PBE run on tetragonal Be3CoO4 (space group I-42m, no. 121) finished: hole mass (harmonic mean over directions) = 5.893 m_e, shear modulus (Hill average) = 100.4 GPa, Young's modulus (Hill average) = 255.3 GPa, elastic constant C11 = 284.6 GPa, elastic constant C12 = 141.4 GPa, elastic constant C13 = 143.4 GPa